Calculated properties

Sc3Ca4N5 [R-3m] was studied in r2SCAN, where its mass per unit volume equals 3.04 g/cm3, its energy above the lowest-energy combination of other phases equals 87 meV atom⁻¹, its energy of cohesion equals 5.15 eV/atom and its density of states at the Fermi energy equals 0.11 per eV per atom.